SiGe (space group No. 53), (100) surface plane, 7.9 Å film, hydrogen-capped by DFT (PBE) -> centre-to-centre vertical distance between the film's highest and lowest atoms other than hydrogen 5.969 Å, shortest distance between non-H atoms 2.358 Å
silicon-I, (110) surface plane, 11.5 Å film, hydrogen-capped by DFT (PBEsol) -> centre-to-centre vertical distance between the film's highest and lowest atoms other than hydrogen 9.581 Å, shortest distance between non-H atoms 2.345 Å
Si₃GeSn₂ (space group No. 156), (112̄0) surface plane, 8.4 Å film, hydrogen-capped by DFT (PBE) -> centre-to-centre vertical distance between the film's highest and lowest atoms other than hydrogen 6.521 Å, shortest distance between non-H atoms 2.380 Å
4H-silicon carbide, (101̄0) surface plane, 10.7 Å film, hydrogen-capped by DFT (r2SCAN) -> centre-to-centre vertical distance between the film's highest and lowest atoms other than hydrogen 9.740 Å, shortest distance between non-H atoms 1.872 Å
SnSi3 (space group Fmm2), (010) surface, 9.6 Å film, hydrogen-capped by DFT (r2SCAN) -> centre-to-centre vertical distance between the film's highest and lowest atoms other than hydrogen 8.320 Å, shortest distance between non-H atoms 2.360 Å
SnGe (space group No. 216), (110) surface plane, 8.6 Å film, hydrogen-capped by DFT (PBEsol) -> centre-to-centre vertical distance between the film's highest and lowest atoms other than hydrogen 6.395 Å, shortest distance between non-H atoms 2.623 Å
GeSi₂ (space group No. 156), (112̄0) surface plane, 7.8 Å film, hydrogen-capped by DFT (PBEsol) -> centre-to-centre vertical distance between the film's highest and lowest atoms other than hydrogen 5.857 Å, shortest distance between non-H atoms 2.342 Å
SnSiGe₂ (space group No. 156), (112̄0) surface plane, 4.2 Å film, hydrogen-capped by DFT (PBE) -> centre-to-centre vertical distance between the film's highest and lowest atoms other than hydrogen 2.211 Å, shortest distance between non-H atoms 2.408 Å